{"compound": "hexagonal UPt2Sn", "space_group": "P63/mmc", "system": "gallium atom occupying a tin lattice site, sublattice concentration 1/8", "method": "r2SCAN", "density of states within about 0.4 eV of the Fermi level [states/eV per atom]": 0.903, "spin polarisation near the Fermi level [%]": 34.38, "net spin moment of the cell [μB]": 19.2, "largest spin moment on one atom [μB]": 2.041}
{"compound": "rhombohedral Ba2Sr2Ca3", "space_group": "R-3m", "system": "lanthanum atom occupying a calcium lattice site (next to 3 Ba, 1 Ca and 4 Sr), sublattice concentration 1/12", "method": "r²SCAN+D3(BJ)-ATM", "substitution energy [eV]": 0.47}
{"compound": "monoclinic Ag4Au5Cu", "space_group": "P2/m", "method": "PBEsol", "remark": "doubtful: the cell and its end members may not have kept one structure", "energy of mixing from Ag9Cu and Au9Cu in the P2/m structure [meV/atom]": -60.78}
{"compound": "YScAgCu", "space_group": "P4mm", "system": "neutral Ag-on-Y antisite, 32-atom cell", "method": "PBEsol", "density of states within about 0.4 eV of the Fermi level [states/eV per atom]": 0.791}
{"compound": "D022 NbPd3", "space_group": "I4/mmm", "system": "ruthenium atom occupying a palladium lattice site (site 2 of 2), sublattice concentration 1/27", "method": "r2SCAN", "substitution energy [eV]": 0.68}
{"compound": "ZrPt5As", "space_group": "P4/mmm", "method": "r²SCAN+rVV10", "density of states within about 0.4 eV of the Fermi level [states/eV per atom]": 0.400}
{"compound": "CaBi2O4", "space_group": "C2/m", "system": "(001) surface, 18.3 Å film", "method": "PBEsol", "surface energy [J/m2]": 0.26}
{"compound": "tetragonal Ti2FeRh2CuAl2", "space_group": "P-4m2", "system": "neutral titanium antisite on the rhodium site (site 1 of 2), 32-atom supercell, elemental reference states", "method": "MACE-MPA-0 (machine-learned potential)", "defect formation energy [eV]": 2.39}
{"compound": "orthorhombic Co4PdNi(010)", "space_group": "Amm2", "system": "d_slab = 5.1 Å", "method": "HSE06", "remark": "doubtful: the run may have ended in a false, metastable or unconverged electronic or spin state", "net moment [μB/atom]": 1.57}
{"compound": "trigonal SnSi15", "space_group": "P3m1", "system": "neutral silicon vacancy (site 9 of 15), periodic cell with 64 atoms", "method": "LDA", "density of states within about 0.4 eV of the Fermi level [states/eV per atom]": 0.114}
{"compound": "Y3CuGa2Al3", "space_group": "P-62m", "system": "(10-10) surface, 17.9 Å film", "method": "HSE06", "work function [eV]": 3.23}
{"compound": "delafossite CuAlO2", "space_group": "R-3m", "system": "germanium atom occupying a copper lattice site, sublattice concentration 1/7", "method": "r2SCAN", "theoretical widest gap near the Fermi level [eV]": 1.096, "theoretical gap between filled and empty levels [eV]": 0.000}
{"compound": "monoclinic Ba2P7Br", "space_group": "P21/m", "method": "HSE06", "theoretical widest gap near the Fermi level [eV]": 2.335, "theoretical gap between filled and empty levels [eV]": 2.335}
{"compound": "rhombohedral LiCrSe2(11-20)", "space_group": "R-3m", "system": "d_slab = 11.0 Å", "method": "PBEsol", "surface energy [J/m2]": 0.86}
{"compound": "tetragonal Zr2PdNiCu2Ga2", "space_group": "P-4m2", "system": "zinc atom occupying a gallium lattice site, sublattice concentration 1/8", "method": "PBEsol", "substitution energy [eV]": 0.58}
{"compound": "tetragonal BaAgCuSb2", "space_group": "P4/nmm", "method": "PET-OMat-S (machine-learned potential)", "lowest optical phonon at the zone centre (negative if imaginary) [cm⁻¹]": 24.05}
{"compound": "monoclinic AsSBr", "space_group": "P21/m", "method": "PET-OMAD-S+D3(BJ) (machine-learned potential)", "bulk modulus [GPa]": 28}
{"compound": "Ga7AlTe4Se4", "space_group": "P3m1", "system": "Ge substituting for Ga (site 5 of 7), 1 in 21", "method": "MS1", "remark": "doubtful", "net spin moment of the cell [μB]": 0.500, "largest spin moment on one atom [μB]": 0.066}
{"compound": "tetragonal SiS2", "space_group": "I-42d", "system": "bismuth atom occupying a silicon lattice site, sublattice concentration 1/16", "method": "WC", "remark": "doubtful: it includes the strain energy of another functional's geometry", "substitution energy [eV]": 2.65}
{"compound": "hexagonal Zr6CuGa2", "space_group": "P-62m", "method": "vdW-DF2", "volume [Å³/atom]": 21.5}
{"compound": "tetragonal Nb3Ag2(110)", "space_group": "I4/mmm", "system": "d_slab = 4.7 Å", "method": "HISS", "remark": "doubtful: it includes the strain energy of another functional's geometry", "surface energy [J/m2]": 1.74}
{"compound": "hexagonal IrRhZn4Si2(11-20)", "space_group": "P-6m2", "system": "d_slab = 10.1 Å", "method": "LDA", "density of states within about 0.2 eV of the Fermi level [states/eV per atom]": 0.321}
{"compound": "Ba4PtO6", "space_group": "R-3c", "system": "Fe substituting for Pt, 1 in 4", "method": "PBEsol", "net spin moment of the cell [μB]": 4, "largest spin moment on one atom [μB]": 3.083}
{"compound": "Li4HF3", "space_group": "Pm-3m", "method": "HSE12s", "theoretical widest gap near the Fermi level [eV]": 8.811, "theoretical gap between filled and empty levels [eV]": 8.811}
{"compound": "orthorhombic K3F2Br", "space_group": "Immm", "system": "tellurium atom occupying a bromine lattice site, sublattice concentration 1/5", "method": "r²SCAN0", "theoretical widest gap near the Fermi level [eV]": 3.062, "theoretical gap between filled and empty levels [eV]": 2.375, "net spin moment of the cell [μB]": 1, "largest spin moment on one atom [μB]": 0.762}
{"compound": "La5FeAg2", "space_group": "Pbam", "system": "(010) surface, 12.2 Å film", "method": "HISS", "density of states within about 0.2 eV of the Fermi level [states/eV per atom]": 0.728}
{"compound": "orthorhombic Zr3FeN", "space_group": "Cmcm", "method": "r2SCAN", "volume [Å³/atom]": 16.1}
{"compound": "hexagonal Cu5Si", "space_group": "P-62m", "system": "neutral copper vacancy (next to 9 Cu and 3 Si), periodic cell with 36 atoms", "method": "vdW-DF2", "density of states within about 0.4 eV of the Fermi level [states/eV per atom]": 0.328}
{"compound": "triclinic ZnIn3AsTe4", "space_group": "P1", "system": "aluminum atom occupying a zinc lattice site, sublattice concentration 1/4", "method": "SevenNet-l3i5 (machine-learned potential)", "substitution energy [eV]": -0.02}
{"compound": "Y2O3", "system": "slab cut parallel to the (001) plane, roughly 13 angstroms thick", "method": "HISS", "theoretical smallest direct gap [eV]": 4.070}
{"compound": "hexagonal BaFeO3", "system": "cobalt atom occupying an iron lattice site (site 2 of 2), sublattice concentration 1/6", "method": "PBEsol", "substitution energy [eV]": 1.21}
{"compound": "orthorhombic Hf5Ru6Sn", "space_group": "Immm", "system": "neutral ruthenium vacancy (14-fold site), periodic cell with 24 atoms", "method": "PBEsol", "density of states within about 0.4 eV of the Fermi level [states/eV per atom]": 0.342}